DFT results

1. Sc2PtAg (space group Fm-3m): r2SCAN meta-GGA elastic constant (C11) 162 GPa, elastic constant (C12) 99.7 GPa, elastic constant (C44) 45.7 GPa
2. NiTcO₂ (space group #12): r2SCAN+U resistivity times mean free path along worst axis 348 ×10⁻¹⁶ Ω m², spin polarisation of current -64 %
3. Ba₆Rh₂PtAg (space group #146): r2SCAN meta-GGA plasma frequency 2.20 eV, rms Fermi velocity 3.22 ×10⁵ m/s, resistivity times mean free path 34.0 ×10⁻¹⁶ Ω m², lowest plasma frequency 1.95 eV, highest plasma frequency 2.63 eV, resistivity times mean free path along best axis 24.5 ×10⁻¹⁶ Ω m²
4. Ba₃Ga₂Si₃ (space group #63): r2SCAN meta-GGA states at the Fermi level per eV per atom of its element (Ba 5d) 0.57, states at the Fermi level per eV per atom of its element (Ga 4s) 0.039, states at the Fermi level per eV per atom of its element (Ga 4p) 0.31, states at the Fermi level per eV per atom of its element (Si 3p) 0.39
5. Rb₂MnSiS₄ (space group #70): r2SCAN+rVV10 calculated least direct gap 2.86 eV
6. Se₂S (space group #5): r2SCAN+rVV10 energy above hull 35 meV/atom, cohesive energy 2.79 eV/atom, density 4.04 g/cm³
7. Ti2MoSi2 (space group P4/mbm): r2SCAN meta-GGA volume 14.7 Å³/atom
8. Cs2NdGdS4 (space group P-3m1): r2SCAN+rVV10 electron mass (in the ab plane) 0.51 m_e, electron mass (along c) 0.88 m_e